Crystal	Symmetry	Case	Theory	Remark	Result
AuClINa	Pmm2, No. 25	on the lattice of CuAuClI	PBE+D3(BJ)	doubtful	mean distance to the nearest neighbour 2.624 Å
GeO8Ti2Zr	Cm, No. 8	+4.5% shear strain between [100] and [010]	LDA	-	mean distance to the nearest neighbour 1.901 Å; shortest distance from O to its first shell of neighbours 1.837 Å; longest distance from O to its first shell of neighbours 2.135 Å
Ge3Ta5	I4/mcm, No. 140	+1% biaxial strain in the (001) plane, other dimensions held	r²SCAN	-	mean distance to the nearest neighbour 2.651 Å; shortest distance from Ta to its first shell of neighbours 2.601 Å; longest distance from Ta to its first shell of neighbours 3.161 Å
Al4Ni3	R-3m, No. 166	+4.5% shear strain between [0001] and [1-100]	GGA-PBEsol	-	mean distance to the nearest neighbour 2.396 Å; shortest distance from Ni to its first shell of neighbours 2.385 Å; longest distance from Ni to its first shell of neighbours 2.739 Å
Ba3Sc2S6	I4/mmm	on the lattice of Ba3Y2S6	GGA-PBEsol	-	mean distance to the nearest neighbour 2.679 Å; mean distance from the Sc site to its 5 nearest neighbours 2.554 Å
ordered Ge2.5Si0.5N4	I-4, No. 82	+2.4% biaxial strain in the (001) plane, other dimensions held	GGA-PBEsol	-	mean distance to the nearest neighbour 1.830 Å; shortest distance from N to its first shell of neighbours 1.778 Å; longest distance from N to its first shell of neighbours 1.895 Å
Te3V2	R-3, No. 148	+2% biaxial strain in the (0001) plane, other dimensions held	GGA-PBE	-	mean distance to the nearest neighbour 2.784 Å; shortest distance from V to its first shell of neighbours 2.782 Å; longest distance from V to its first shell of neighbours 3.102 Å
Cr3Fe3Ga2	Amm2, No. 38	on the lattice of Cr3Fe3Sn2	GGA-PBEsol	-	mean distance to the nearest neighbour 2.465 Å; mean distance from the Ga site to its 12 nearest neighbours 2.721 Å
Se5Sn3Te	-	freestanding sheet	r²SCAN	-	mean distance to the nearest neighbour 2.737 Å; height between the outermost atoms 3.430 Å; lattice constant a 3.892 Å; lattice constant b 20.15 Å; mean distance from the Sn site to its 6 nearest neighbours 2.758 Å
arsenic(III) selenide (As2Se3)	C2/m, No. 12	on the lattice of As2Te3	r2SCAN+D3(BJ)	-	mean distance to the nearest neighbour 2.480 Å; mean distance from the Se site to its first shell of neighbours 2.826 Å
ordered Sr0.5Ca0.5Ti0.5Zr0.5O3	F-43m, No. 216	on the lattice of SrCaHfZrO6	r²SCAN	-	mean distance to the nearest neighbour 2.190 Å; mean distance from the Ti site to its 6 nearest neighbours 1.997 Å
Ag5CuSn2	Pm, No. 6	+1% uniaxial strain along [100], other dimensions held	GGA-PBEsol	-	mean distance to the nearest neighbour 2.860 Å; shortest distance from Sn to its first shell of neighbours 2.839 Å; longest distance from Sn to its first shell of neighbours 3.015 Å